When Rh₂MnSi (space group Fm3̄m, cubic) is calculated with r²SCAN, the crystallographic density Dx is 9.119 g cm⁻³, the average nearest-neighbor distance is 2.575 angstrom, the a-axis lattice constant is 5.947 angstrom and the Si-site bond length averaged over the 8 nearest neighbours is 2.575 angstrom.

When VTe2 (space group P63mc) is calculated with rVV10, the crystallographic density Dx is 6.310 g cm⁻³, the average nearest-neighbor distance is 2.741 angstrom, the a-axis lattice constant is 3.728 angstrom, the unit cell dimension c is 13.39 angstrom and the Te-site bond length averaged over the 3 nearest neighbours is 2.741 angstrom.

When VTaP2 (space group Imm2) is calculated with r²SCAN, the crystallographic density Dx is 8.398 g cm⁻³, the average nearest-neighbor distance is 2.435 angstrom, the a-axis lattice constant is 3.217 angstrom, the b-axis length is 3.279 angstrom, the unit cell dimension c is 11.02 angstrom and the Ta-site bond length averaged over the 6 nearest neighbours is 2.507 angstrom.

When bcc Au is calculated with r²SCAN (remark: doubtful), the crystallographic density Dx is 18.62 g cm⁻³. In experiments on Au (Fm-3m), the density is 19.32 g/cm³ (cast).

We ran r²SCAN on RhRu₂ (space group R32, rhombohedral) and found that its crystallographic density Dx is 12.46 g cm⁻³, its average nearest-neighbor distance is 2.649 angstrom, its a-axis lattice constant is 4.681 angstrom, its unit cell dimension c is 12.85 angstrom and its Rh-site bond length averaged over the 12 nearest neighbours is 2.676 angstrom.

We ran r²SCAN on Zn2SeTe (space group R3m) and found that its crystallographic density Dx is 5.468 g cm⁻³, its average nearest-neighbor distance is 2.516 angstrom, its a-axis lattice constant is 4.171 angstrom, its unit cell dimension c is 40.79 angstrom and its Zn-site bond length averaged over the 4 nearest neighbours is 2.554 angstrom.

We ran r²SCAN on TaTiBa₂O₆ (space group Fm3̄m, cubic) and found that its crystallographic density Dx is 7.492 g cm⁻³, its average nearest-neighbor distance is 2.189 angstrom, its a-axis lattice constant is 8.100 angstrom and its Ti-site bond length averaged over the 6 nearest neighbours is 2.032 angstrom.

We ran GGA-PBEsol on Cu₃Mo (space group Fm3̄m, cubic) and found that its crystallographic density Dx is 9.579 g cm⁻³, its average nearest-neighbor distance is 2.527 angstrom, its a-axis lattice constant is 5.835 angstrom and its Cu-site bond length averaged over the 12 nearest neighbours is 2.657 angstrom.

When ZnZr₂ (space group I4/mmm, tetragonal) is calculated with r²SCAN, the crystallographic density Dx is 6.724 g cm⁻³, the average nearest-neighbor distance is 2.920 angstrom, the a-axis lattice constant is 3.291 angstrom, the unit cell dimension c is 11.30 angstrom and the Zr-site bond length averaged over the 12 nearest neighbours is 3.120 angstrom. Measurements on it find a = 3.3, c = 11.26 Å (MoSi2 type).

When SnCdMg₂S₄ (space group R3m, rhombohedral) is calculated with r²SCAN, the crystallographic density Dx is 4.215 g cm⁻³, the average nearest-neighbor distance is 2.686 angstrom, the a-axis lattice constant is 3.824 angstrom, the unit cell dimension c is 38.09 angstrom and the Sn-site bond length averaged over the 6 nearest neighbours is 2.874 angstrom.

We ran r²SCAN on LaAcRb₂Se₄ (space group P2/m, monoclinic) and found that its crystallographic density Dx is 4.987 g cm⁻³, its average nearest-neighbor distance is 3.179 angstrom, its a-axis lattice constant is 7.858 angstrom, its b-axis length is 4.536 angstrom, its unit cell dimension c is 8.385 angstrom and its cell angle beta (conventional cell) is 108.2 deg.

We ran HSE on RbCsGe₂F₆ (space group Pm, monoclinic) and found that its crystallographic density Dx is 3.508 g cm⁻³, its average nearest-neighbor distance is 2.075 angstrom, its a-axis lattice constant is 5.112 angstrom, its b-axis length is 6.031 angstrom, its unit cell dimension c is 7.677 angstrom and its cell angle beta (conventional cell) is 107.2 deg.